First-principles data

compound	symmetry	system	functional	remark	substitution energy [eV]
ilmenite-type magnesium titanate	-	point defect Zn_Ti, 1 out of 8	r2SCAN meta-GGA	-	9.44
TiSn3S7Te	P3m1	Se substituting for S (site 2 of 7), 1 in 21	rVV10	-	0.41
Hf3MoC4	P-1	point defect B_C (next to 5 Hf and 1 Mo), 1 out of 16	MACE-MPA-0 (machine-learned potential)	-	1.01
Bi2Fe4O9	Pbam	P substituting for O (site 1 of 4), 1 in 18	DFT (PBEsol)	not the ground state; doubtful	2.65
delafossite silver indium oxide	-	point defect Y_Ag, 1 out of 16	r²SCAN+D3(BJ)	doubtful: it includes the strain energy of another functional's geometry	-3.60
ScZn2	P63/mmc	Mg substituting for Zn (6-fold site), 1 in 24	HSE06 hybrid DFT	-	0.64
Pt2NiAl3	R3m	point defect Ga_Al (site 1 of 3), 1 out of 12	HSE06 hybrid DFT	doubtful: it includes the strain energy of another functional's geometry	0.48
L21 Rh2CuSn	-	point defect Ru_Rh, 1 out of 16	r2SCAN meta-GGA	-	1.03